When a neutral Ir vacancy in TaIrSi (Pnma) (24-atom cell) is calculated with r²SCAN, the mean outward shift of the defect site's first shell of neighbours is -0.140 Å and the largest shift of a host atom is 0.161 Å.
We ran r²SCAN on Fe_Ni[0] in Sr2FeNiO6 (strontium iron nickel oxide) (Fm-3m) (40-atom simulation cell) and found that its mean outward shift of the defect site's first shell of neighbours is -0.043 Å and its largest shift of a host atom is 0.043 Å.
When Vac_S[0] in TiPtSTe3 (P3m1) (24-atom simulation cell) is calculated with r²SCAN+D3(BJ), the mean outward shift of the defect site's first shell of neighbours is 0.389 Å and the largest shift of a host atom is 0.403 Å.
When Vac_Mg[0] (site 1 of 4) in ordered Mg0.5Cd0.125Zn0.375O (P1) (32-atom simulation cell) is calculated with r²SCAN, the mean outward shift of the defect site's first shell of neighbours is 0.343 Å and the largest shift of a host atom is 0.455 Å.